Simulation summary

| Compound | Symmetry | System | Method | Remark | Result |
|---|---|---|---|---|---|
| polar o-Hf0.5Zr0.5O2 co-doped on the cation sublattice with Gd (12.5%) and Ta (12.5%) | - | stress-free, one quasi-random Hf12Zr12Gd4Ta4O64 cell, uniform polarization reversal through the tetragonal structure | r2SCAN+rVV10 | 4f levels left out | saddle-point volume per cation site 34.32 Å³; calculated electronic band gap (at the transition state) 4.30 eV |
| Na3B20 | Cmmm | r2SCAN structure, axes c < a < b | LAK | - | Sharvin conductance per unit area through the (111) plane 0.229 ×10¹⁵ S/m² |